First-principles data

Fr2Na3Br5 (C2/m), (010) surface, 7.0 Å film by HSE06 hybrid DFT -> ionization energy 6.3 eV
CuBiS2 (R-3m), (11-20) surface, 10.4 Å thick layer by DFT (PBEsol) -> ionization energy 4.9 eV
Ga3AlBAs5 (Cm), (010) surface, 7.7 Å thick layer by mBEEF -> ionization energy 5.5 eV
Pb4CdTe5 (C2/m), (100) surface, 11.6 Å thick layer by DFT (PBEsol) -> ionization energy 4.4 eV
Hg2Zn2S3Te (P3m1), (11-20) surface, 10.1 Å thick layer by HISS -> ionization energy 5.7 eV
CsPb2Cl5 (Immm), (100) surface, 6.5 Å thick layer by HSE06 hybrid DFT -> ionization energy 6.8 eV
YTaO4 (Pmn21), (100) surface, 10.6 Å film by DFT (PBEsol) (remark: doubtful: the cells may differ in a second way, such as a distortion that only some of them made, so their differences needn't come from the stated change) -> ionization energy 5.8 eV
K2AgAuTe2 (P-6m2), (11-20) surface, 4.7 Å thick layer by DFT (PBEsol) -> ionization energy 4.0 eV
Hg5S3Se2 (C2), (100) surface, 18.9 Å film by r2SCAN meta-GGA -> ionization energy 5.9 eV
Al2BP2As (I-4m2), (100) surface, 3.6 Å thick layer by mBEEF -> ionization energy 5.6 eV
lithium aluminum selenide (Pna2_1), (010) surface, 4.1 Å thick layer by DFT (PBEsol) -> ionization energy 6.0 eV
Pb4SnSeTe4 (R-3m), (11-20) surface, 9.0 Å thick layer by HSE06 hybrid DFT -> ionization energy 4.9 eV